Computed values

- the reaction CHCHCHCHCCHC* + O* → CHCCHCHCCHC* + OH* on Ru(10-11): rev-vdW-DF2 (remark: this method missed its lab check) activation barrier with respect to the separately adsorbed reactants 1.39 eV
- the reaction cyclo[CH(O)CHCHCHCHCH]* + O* → cyclo[CCH(O)CHCHCHCH]* + OH* on Mo(111): r2SCAN+rVV10//rev-vdW-DF2 (remark: the same calculation in rev-vdW-DF2 missed its lab check) activation barrier with respect to the separately adsorbed reactants 1.64 eV
- conversion of adsorbed CH2CHCHCHO and adsorbed oxygen into adsorbed CH2CHCHCO and adsorbed OH on Rh(111): r2SCAN+rVV10//rev-vdW-DF2 (remark: the same calculation in rev-vdW-DF2 missed its lab check; the slab's lower magnetic state isn't used) activation barrier with respect to the separately adsorbed reactants 1.38 eV
- the reaction HF* + O* → OH* + F* on Ir(111): optB88-vdW//rev-vdW-DF2 (remark: the same calculation in rev-vdW-DF2 missed its lab check; the top lies below the separated reactants or products) activation barrier with respect to the separately adsorbed reactants 0.12 eV